First-principles data

Formula & Space group & System & Functional & Remark & Result \\
\hline
Ti$_{2}$SnN & R$\bar{3}$m & using the Ti$_{2}$GeN cell parameters & PBEsol & - & lowest Γ-point phonon frequency excluding acoustic modes (imaginary reported as negative) 135.1 cm⁻¹ \\
TaNiCu$_{2}$ & P4mm & - & PBEsol & - & elastic stiffness c13 181.5 GPa; elastic stiffness c33 206.0 GPa; elastic stiffness c44 123.4 GPa; Voigt-Reuss-Hill Poisson ratio ν$_{VRH}$ 0.369; longitudinal wave speed c$_{L}$ in a polycrystal 4.707 km s⁻¹; polycrystalline shear wave velocity 2.143 km s⁻¹ \\
MgZrN2 & R-3m & at 15 GPa & sX-LDA & - & calculated energy band gap 1.61 eV \\
NiInCu$_{2}$ & I$\bar{4}$m2 & - & PBEsol & - & volume per atom 13.2 A^3/atom \\
Rb$_{2}$TiF$_{4}$Cl$_{2}$ & C2/m & - & optB86b-vdW & doubtful: it relaxed to a cell whose proportions differ from the given one's by over 8% & volume per atom 20.5 A^3/atom \\
CaIn$_{2}$O$_{4}$ & Fd$\bar{3}$m & biaxial ε$_{∥}$ = -2.4%, (001) plane & HSE06 & - & volume per atom 14.0 A^3/atom \\
LiSr$_{2}$NS & P4/mmm & using the LiCa$_{2}$NS cell parameters & HSE06 & doubtful & calculated energy band gap 0.62 eV \\
Li2ThGeSe4 & P2/m & - & TASK & - & harmonic average of the effective mass of holes over crystal directions 0.373 m₀ \\
K$_{3}$F$_{2}$Cl & P$\bar{3}$m1 & - & HSE06 & - & calculated direct gap E$_{g}$,dir 6.178 eV \\
SrGaSb & P3m1 & - & PBEsol & - & lowest Γ-point phonon frequency excluding acoustic modes (imaginary reported as negative) 113.0 cm⁻¹ \\
O & Cmcm & - & rVV10 & - & volume per atom 11.5 A^3/atom \\
NaLaAuP & F$\bar{4}$3m & - & r2SCAN & - & volume per atom 23.2 A^3/atom \\
Ta$_{3}$Pd & Pm$\bar{3}$n & - & HSE06 & - & volume per atom 17.2 A^3/atom \\
Ta$_{2}$NiAl$_{3}$ & P6$_{3}$/mmc & - & PBEsol & without LO-TO splitting & maximum zone-center phonon frequency (no LO-TO splitting) 552 cm⁻¹ \\
CrB-type ScSi & - & - & LDA & - & DOS near E$_{F}$ (about ±0.4 eV) 0.548 states/eV per atom \\
In$_{4}$Ga$_{2}$P$_{3}$As$_{3}$ & Pmm2 & - & HSE06 & - & calculated direct gap E$_{g}$,dir 0.937 eV; harmonic average of the effective mass of holes over crystal directions 0.151 m₀ \\